With r2SCAN molecular dynamics, we obtain for one impact of a neutral 50 eV Ar atom on clean Si0.5Ge0.5(100) with the p(2×2) buckled-dimer reconstruction (incident along the normal, aimed at a point 0.1 Å from the highest atom, which is Ge, on a line that passes 0.09 Å from Ge at the top and 1.84 Å from Ge 1.7 Å below the top, slab at 0 K, depths below the host's highest atom, negative above it) (remark: one trajectory, not a mean) a kinetic energy of the slab (at 0.8 fs) of 0.00 eV, a kinetic energy of the slab (at 5 fs) of 0.00 eV, a kinetic energy of the slab (at 9.2 fs) of 0.00 eV, a kinetic energy of the slab (at 13.5 fs) of 0.06 eV, a kinetic energy of the slab (at 18.2 fs) of 3.58 eV and a kinetic energy of the slab (at 19.3 fs) of 8.58 eV.
With r2SCAN molecular dynamics, we obtain for one impact of a neutral 25 eV Ar atom on ML WS2 (normal impact, line of incidence missing the top S by 1.08 Å and the W 1.6 Å below the top by 1.12 Å, substrate at 0 K, z measured downward from the highest host atom, z < 0 above) (remark: one trajectory, not a mean) a kinetic energy of the slab (at 67.4 fs) of 8.67 eV, a kinetic energy of the slab (at 85.5 fs) of 4.63 eV, a kinetic energy of the slab (at 100.3 fs) of 3.54 eV, a kinetic energy of the slab (at 127 fs) of 2.90 eV, a kinetic energy of the slab (at 140 fs) of 3.27 eV and a kinetic energy of the slab (at 180.6 fs) of 11.85 eV.
With r2SCAN molecular dynamics, we obtain for one impact of a neutral 25 eV Ne atom on rearranged form of amorphous Si3N4 with F and NH (incident along the normal, on a line that passes 1.77 Å from H 0.7 Å above the top and 1.30 Å from N at the top, slab at 0 K, depths below the host's highest atom, negative above it) (remark: one trajectory, not a mean; a learned potential made the glass) a kinetic energy of the slab (at 0.8 fs) of 0.00 eV, a kinetic energy of the slab (at 5 fs) of 0.00 eV, a kinetic energy of the slab (at 9.3 fs) of 0.02 eV, a kinetic energy of the slab (at 13.7 fs) of 0.43 eV, a kinetic energy of the slab (at 18.6 fs) of 2.43 eV and a kinetic energy of the slab (at 23.5 fs) of 5.58 eV.
Calculations on one impact of a neutral 50 eV Ar atom on bare W(110) slab (75° off normal, 0 K slab, initial line of flight 1.79 and 1.24 Å from two W atoms of the top layer, depth z positive into the slab from the outermost host atom) with r2SCAN molecular dynamics (remark: one trajectory, not a mean) yield a kinetic energy of the slab (at 207.4 fs) of 0.26 eV.
Calculations on one impact of a neutral 25 eV Xe atom on Cl-terminated Si(100)-(2×1) (one Cl per dimer atom) (θ_i = 0°, b = 1.91 Å from Si at −1.2 Å and 0.14 Å from Si at −2.5 Å relative to the top, T_slab = 0 K, depth positive below the host's top atom and negative above) with r2SCAN molecular dynamics (remark: one trajectory, not a mean) yield a kinetic energy of the slab (at 67.8 fs) of 2.25 eV, a kinetic energy of the slab (at 79.7 fs) of 2.21 eV, a kinetic energy of the slab (at 95.3 fs) of 2.88 eV, a kinetic energy of the slab (at 134.3 fs) of 7.80 eV, a kinetic energy of the slab (at 282.7 fs) of 5.62 eV and a kinetic energy of the slab (at 408.7 fs) of 5.05 eV.
With r2SCAN molecular dynamics, we obtain for one impact of a neutral 50 eV Ar atom on bare monoclinic HfO2(-111) (incident at 75° from the normal, on a line that passes 0.52 Å from O at the top and 1.84 Å from Hf 0.9 Å below the top, slab at 0 K, depths below the host's highest atom, negative above it) (remark: one trajectory, not a mean) a kinetic energy of the slab (at 0.8 fs) of 0.00 eV, a kinetic energy of the slab (at 5 fs) of 0.00 eV, a kinetic energy of the slab (at 9.2 fs) of 0.00 eV, a kinetic energy of the slab (at 13.4 fs) of 0.00 eV, a kinetic energy of the slab (at 17.6 fs) of 0.00 eV and a kinetic energy of the slab (at 21.7 fs) of 0.00 eV.
Calculations on one impact of a neutral 5 eV Cl atom on isolated graphene monolayer (normally incident, aimed 1.10 Å from one top-layer C atom and 1.11 Å from another, substrate temperature 0 K, depths relative to the highest substrate atom, negative above it) with r2SCAN molecular dynamics (remark: one trajectory, not a mean) yield a kinetic energy of the slab (at 1.3 fs) of 0.00 eV, a kinetic energy of the slab (at 12.2 fs) of 0.00 eV, a kinetic energy of the slab (at 24.9 fs) of 0.11 eV, a kinetic energy of the slab (at 36.4 fs) of 1.13 eV, a kinetic energy of the slab (at 54.5 fs) of 2.86 eV and a kinetic energy of the slab (at 80.5 fs) of 2.64 eV.